* pristine aluminum (111) substrate, surface Al atom (bonded to 9 Al, and to C of the adsorbate; 0.3 Å above the adsorbate-free surface's top heavy atom) beside intact adsorbed hexafluorobutadiene, 0.91 nm⁻² coverage: PBEsol ΔSCF on r²SCAN+rVV10 geometries (remark: its lab check passed, but had no case like this; at best metastable, as a reacted form is lower) Al 2p3/2 binding energy (referenced to the Fermi level, calibrated to one measured line) 72.59 eV, Al 2p3/2 CLS relative to the substrate component -0.06 eV
* AlN(0001) with 3/4 ML of F (1 ML = one per top-layer Al atom), surface Al atom (bonded to F and 3 N; 1.7 Å below the adsorbate-free surface's top heavy atom; one of 3 alike) beside intact adsorbed pyridine, 1.00 nm⁻² coverage: r²SCAN ΔSCF on r²SCAN+rVV10 geometries (remark: its lab check passed, but had no case like this; the slab has an unscreened polarization field; the slab's own field lowers the top's lines by roughly 0.55 eV against the substrate's; its calibration, in a metal, may not carry over; a bond of the surface opens) Al 2p3/2 BE (vs. E_vac of the adsorbate-free surface, one-point calibration to experiment) 79.75 eV